| Compound | Case | Theory | Remark | Result |
|---|---|---|---|---|
| H at an interstitial site in low-density amorphous InGaZnO<sub>4</sub>, ρ = 4.75 g cm⁻³ | sample mean | r²SCAN | a learned potential made the glass; not checked against measurements; the RPA puts such levels lower in energy | energy below the CB edge at which the formation energies of the most stable +1 site and the most stable -1 site cross (hydride only for charge -1) -0.71 eV; E<sub>CBM</sub> − ε(+1/-1), each charge state in its own ground-state site -0.44 eV |
| interstitial O<sub>2</sub> molecule in a-InGaZnO of composition In:Ga:Zn = 2:3:1 | site bordering a void, molecular O<sub>2</sub> with S = 1 for q = 0, O–In bond length 2.53 Å, other O without metal bonds | HSE | a learned potential made the glass; not checked against measurements, and a related check on crystals missed; one site in one model | (2-/0) thermodynamic transition level below the conduction band edge 0.79 eV; (-/0) thermodynamic transition level below the conduction band edge 0.94 eV; (2-/-) thermodynamic transition level below the conduction band edge 0.63 eV |
| N-for-O substitution in amorphous In-Ga oxide with 2 In to every 1 Ga | O site, first coordination shell in the undefected structure: 2 Ga (1.87, 1.92 Å) + 1 In (2.24 Å) | HSE | a learned potential made the glass; not checked against measurements, and a related check on crystals missed; the RPA puts such levels lower in energy; one site in one model; may include the glass's own relaxation | (-/+) thermodynamic transition level below the conduction band edge 0.25 eV |
| N-for-O substitution in amorphous In-Ga oxide with 1 In to every 5 Ga | O site, first coordination shell in the undefected structure: 2 Ga (1.83, 1.85 Å) + 1 In (2.13 Å) | DD-PBE0 | a learned potential made the glass; not checked against measurements, and a related check on crystals missed; one site in one model | (-/+) thermodynamic transition level below the conduction band edge 1.94 eV; (-/+) thermodynamic transition level above the valence band edge 2.52 eV |